Computed values

We ran HSE06+D3 on rhombohedral GeI3 in R-3, #148 (-1.5% equibiaxial strain in (10-10)) and found that its theoretical bandgap is 2.85 eV.
We ran HSE06 on SrYLuF8 in C2 and found that its theoretical bandgap is 9.36 eV.
When Zr5Al2Si3 in R-3m is calculated with r²SCAN+D3(BJ)-ATM, the theoretical bandgap is 0.00 eV.
When C6H20Cl2N2O10 in C2/c is calculated with PBE0-1/3, the theoretical bandgap is 9.29 eV.
When trigonal Hf2TaS2Se4 in P3m1, #156 (ε_[0001] = +0.8%, uniaxial) is calculated with HSE06, the theoretical bandgap is 0.00 eV.
When Ti2VS2Se4 in P3m1 is calculated with sX-LDA, the theoretical bandgap is 0.00 eV.
When orthorhombic Sr2Au3Ag4 in Fmmm, #69 is calculated with HSE06, the theoretical bandgap is 0.00 eV.
When Si6C5Sn in P3m1 (at 1.5 GPa) is calculated with HSEsol, the theoretical bandgap is 0.00 eV.
We ran PBEsol on tetragonal MgMnSn in P4/nmm, #129 (spins antiparallel between neighbouring (110) planes) and found that its theoretical bandgap is 0.00 eV.
When hexagonal ScNiGa in P-62m, #189 (ε_[1-100] = -3%, uniaxial) is calculated with vdW-DF2, the theoretical bandgap is 0.00 eV.
When rhombohedral Hf2Mn3Fe in R-3m, #166 (+2.25% equibiaxial strain in (10-10)) is calculated with PBEsol, the theoretical bandgap is 0.00 eV.
We ran LAK on rhombohedral Ge5Si2 in R3m, #160 (at 6 GPa) and found that its theoretical bandgap is 0.86 eV.
We ran HSE06 on rhombohedral Be2Zn3Se5 in R3m, #160 and found that its theoretical bandgap is 3.05 eV.
We ran MN12-SX on Cu9In4 in P-43m and found that its theoretical bandgap is 0.00 eV.
We ran HSE06 on MgZnHg2Te4 in I-42m (+1% biaxial strain in the (001) plane) and found that its theoretical bandgap is 1.13 eV.
When monoclinic Ga3SbSe2Te4 in Pm, #6 is calculated with rev-vdW-DF2, the theoretical bandgap is 0.32 eV.